* (Zn, Zr)-codoped w-GaN with Zn on 8.33% and Zr on 8.33% of cation sites, (0001) film at -2% biaxial strain, one quasi-random Ga40Zn4Zr4N48 cell: r2SCAN+rVV10 average bond length of Ga 1.931 Å, average bond length of Zr 2.043 Å